Simulation summary

formula; symmetry; system; theory; result; experiment
Fe3Ni4; R3; -; hybrid DFT (HSE06); "D(E) averaged from about 0.2 eV below to about 0.2 eV above EF 0.358 states/eV per atom; degree of spin polarisation around EF -45.19 %; largest atomic spin magnetic moment 3.283 μB"; -
WC-type RuB; -; -; hybrid DFT (HSE06); "D(E) averaged from about 0.2 eV below to about 0.2 eV above EF 0.189 states/eV per atom; Fermi-surface average of vF 9.504 10⁵ m/s"; -
Pb2SiC; R3m, no. 160; -; AM05; D(E) averaged from about 0.2 eV below to about 0.2 eV above EF 0.312 states/eV per atom; -
Ta2Ru3; C2/m, no. 12; -; DFT (r2SCAN); D(E) averaged from about 0.2 eV below to about 0.2 eV above EF 0.917 states/eV per atom; -
Ti2MoGe2Si4; C222, no. 21; -; SCAN; D(E) averaged from about 0.2 eV below to about 0.2 eV above EF 0.288 states/eV per atom; -
ZrInSn; Cmcm, no. 63; -; DFT-PBEsol; D(E) averaged from about 0.2 eV below to about 0.2 eV above EF 0.503 states/eV per atom; -
TiNbRu2Co2; Imm2, no. 44; (010) plane strained biaxially by +0.75%; DFT (r2SCAN); "D(E) averaged from about 0.2 eV below to about 0.2 eV above EF 1.181 states/eV per atom; energy difference ΔE with respect to the unstrained lattice 1.807 meV atom⁻¹; mean in-plane stress σ∥ (positive = tensile) 2.811 GPa"; -
Ti2ZnN; R-3m, no. 166; +1.6% [1-100] uniaxial strain; DFT (r2SCAN); "D(E) averaged from about 0.2 eV below to about 0.2 eV above EF 0.582 states/eV per atom; Fermi-surface average of vF 3.115 10⁵ m/s; energy difference ΔE with respect to the unstrained lattice 2.272 meV atom⁻¹; applied uniaxial stress (σ > 0 for tension) 3.676 GPa"; -
MnSi; P213, no. 198; at the lattice parameters of WSi; revTPSS; "D(E) averaged from about 0.2 eV below to about 0.2 eV above EF 0.442 states/eV per atom; degree of spin polarisation around EF -34.14 %; largest atomic spin magnetic moment 2.373 μB"; unstrained MnSi (B20, P213): ordered moment 0.4 μB (for Mn, approximate, low-temperature helical phase)
Pd6AuCu; P4/mmm, no. 123; +2.4% [001] uniaxial strain; hybrid DFT (HSE06); D(E) averaged from about 0.2 eV below to about 0.2 eV above EF 0.768 states/eV per atom; -
Cr2Pd3Pt5; Pm, no. 6; spin-restricted; OFR2; "D(E) averaged from about 0.2 eV below to about 0.2 eV above EF 1.165 states/eV per atom; energy relative to the FM-initialized state 372.4 meV per Cr atom"; -
W3MoSi2; Fmm2; -2% uniaxial strain along [100]; DFT-PBEsol; "D(E) averaged from about 0.2 eV below to about 0.2 eV above EF 0.617 states/eV per atom; energy difference ΔE with respect to the unstrained lattice 6.327 meV atom⁻¹; applied uniaxial stress (σ > 0 for tension) -6.893 GPa"; -